First-principles data

With ωB97M-V/SMD//B3LYP-D4, we obtain for the aqueous cleavage of the Si-N bond of Si(NHSiH3)(OH)2-NHSiH3 (a cluster model of silicon nitride) by HF with H3O⁺ (3 further explicit waters, etchant at 1 mol/L, its parts already together, associative path) (remark: this method missed its lab check; rough, as its top isn't a saddle; ωB97M-V's Si-N barriers are far below those from measured etch rates) a ΔG‡ at 25 °C (maximum rise in G from the reactants or any prior minimum) of 32.5 kJ mol⁻¹ and a log10 of the Eyring rate constant per bond (s⁻¹) at 25 °C and 1 M preassociated etchant of 7.1.
With PBE0-D3(BJ)/SMD//B3LYP-D4, we obtain for InF2(H2O)–NHIn(OH)2(H2O) + H3O⁺(aq) (In–N acid hydrolysis, InN cluster model) (3 additional explicit water molecules, 1 M etchant, hydrolysis) (remark: this method missed its lab check; the metal has fewer neighbors than in many solids, so may react far more easily than its film; the metal may hold too few waters; ωB97M-V's barriers on metals are below measured ones; forms with a further bridge, which can be much lower, were left out) a ΔG‡ at 25 °C (maximum rise in G from the reactants or any prior minimum) of 78.6 kJ mol⁻¹ and a log10 k (Eyring, per bond, k in s⁻¹, 25 °C, 1 M etchant) of -1.0.
Calculations on Zr–O bond cleavage in Zr(OH)3-OZr(OH)3 (a cluster model of ZrO2) by H3PO4 in aqueous solution (3 addl. explicit H2O, 1 M etchant, alt. path (not lowest found), ligand association at the metal first) with ωB97M-V/SMD//B3LYP-D4 (remark: this method missed its lab check; the metal has fewer neighbors than in many solids, so may react far more easily than its film; the metal may hold too few waters; ωB97M-V's barriers on metals are below measured ones; forms with a further bridge, which can be much lower, were left out) yield a ΔG‡ at 25 °C (maximum rise in G from the reactants or any prior minimum) of 58.7 kJ mol⁻¹.
With ωB97M-V/C-PCM//B3LYP-D4, we obtain for the aqueous cleavage of the In-P bond of In(OH)2(H2O)-PH2 (a cluster model of InP) by HF (4 further explicit waters, etchant at 1 mol/L, a path on which the metal first binds the new group) (remark: this method missed its lab check; the metal has fewer neighbors than in many solids, so may react far more easily than its film; the metal may hold too few waters; ωB97M-V's barriers on metals are below measured ones) a ΔG‡ at 25 °C (maximum rise in G from the reactants or any prior on- or off-path minimum) of 94.8 kJ mol⁻¹ and a log10 k (Eyring, per bond, k in s⁻¹, 25 °C, 1 M etchant) of -3.8.
Calculations on Si–Sn bond oxidation in SiH2(OH)-SnH3 (SiGeSn cluster model) by aqueous H2O2 (with 3 more explicit water molecules and 1 mol dm⁻³ etchant, oxidation in more than one step, not the most favourable route found) with r2SCAN-D4/SMD//B3LYP-D4 (remark: this method missed its lab check) yield a ΔG‡ at 25 °C (maximum rise in G from the reactants or any prior minimum) of 49.0 kJ mol⁻¹.
With LC-ωPBE-D3(BJ)/SMD//B3LYP-D4, we obtain for the aqueous cleavage of the Si-Si bond of SiH(OSiH3)(SiH3)-SiH3 (a cluster model of silicon's native oxide) by water (helped by NH3) (3 further explicit waters, etchant at 1 mol/L, associative path) (remark: this method missed its lab check) a ΔG‡ at 25 °C (maximum rise in G from the reactants or any prior minimum) of 64.2 kJ mol⁻¹ and a log10 k (Eyring, per bond, k in s⁻¹, 25 °C, 1 M etchant) of 1.5.
Calculations on the aqueous oxidation of the Si-Si bond of SiF3-Si(SiH3)(GeH3)2 (a cluster model of SiGe) by HO2⁻ (3 further explicit waters, etchant at 1 mol/L, multistep oxidation) with ωB97M-V/C-PCM//B3LYP-D4 (remark: this method missed its lab check) yield a ΔG‡ at 25 °C (maximum rise in G from the reactants or any prior minimum) of 37.1 kJ mol⁻¹ and a log10 k (Eyring, per bond, k in s⁻¹, 25 °C, 1 M etchant) of 6.3.
Calculations on Si–Si bond rupture in aqueous medium with NH2O⁻ as the etching species (silicon represented by the cluster SiH2(OH)–SiH3) (1 M etchant, 3 more waters treated explicitly, associative channel, distinct from the lowest-lying path found) with ωB97M-V/C-PCM//B3LYP-D4 (remark: this method missed its lab check) yield a ΔG‡ at 25 °C (maximum rise in G from the reactants or any prior minimum) of 30.3 kJ mol⁻¹.
With LC-ωPBE-D3(BJ)/SMD//B3LYP-D4, we obtain for Al–P bond oxidation in AlCl2(H2O)-PH2 (AlP cluster model) by aqueous H2O2 (3 additional explicit water molecules, 1 M etchant, stepwise oxidation) (remark: this method missed its lab check; the metal has fewer neighbors than in many solids, so may react far more easily than its film; the metal may hold too few waters; ωB97M-V's barriers on metals are below measured ones) a ΔG‡ at 25 °C (maximum rise in G from the reactants or any prior minimum) of 107.0 kJ mol⁻¹ and a log10 k (Eyring, per bond, k in s⁻¹, 25 °C, 1 M etchant) of -6.0.
Calculations on the HF/H3PO4-driven Si-O bond-breaking step of Si(OH)2-O within the strained SiO2 model ring Si(OH)2O(SiH2O), in water (1 M pre-complexed etchant, +3 explicit H2O, associative route) with ωB97M-V/C-PCM//B3LYP-D4 (remark: this method missed its lab check) yield a ΔG‡ at 25 °C (maximum rise in G from the reactants or any prior minimum) of 22.9 kJ mol⁻¹ and a log10 of the Eyring rate constant per bond (s⁻¹) at 25 °C and 1 M preassociated etchant of 8.8.
Calculations on the aqueous cleavage of the Si-N bond of Si(NHSiH3)(NH2)2-NHSiH3 (a cluster model of silicon nitride) by H2F3⁻ (3 further explicit waters, etchant at 1 mol/L, associative path) with r2SCAN-D4/SMD//B3LYP-D4 (remark: this method missed its lab check; probably overstates the barrier, as another protonated group would leave first; ωB97M-V's Si-N barriers are far below those from measured etch rates) yield a ΔG‡ at 25 °C (maximum rise in G from the reactants or any prior minimum) of 44.2 kJ mol⁻¹ and a log10 k (Eyring, per bond, k in s⁻¹, 25 °C, 1 M etchant) of 5.0.
Calculations on the aqueous cleavage of the Ge-Ge bond of Ge(GeH3)(OH)2-GeH3 (a cluster model of germanium) by HF2⁻ (6 further explicit waters, etchant at 1 mol/L, associative path) with ωB97M-V/SMD//B3LYP-D4 (remark: this method missed its lab check; ωB97M-V's barriers for Ge and SiGe are far above those from measured etch rates) yield a ΔG‡ at 25 °C (maximum rise in G from the reactants or any prior minimum) of 123.1 kJ mol⁻¹, a log10 k (Eyring, per bond, k in s⁻¹, 25 °C, 1 M etchant) of -8.8 and a log_10 of the per-bond second-order Eyring rate constant (M⁻¹ s⁻¹) at 25 °C in the dilute limit of -8.8.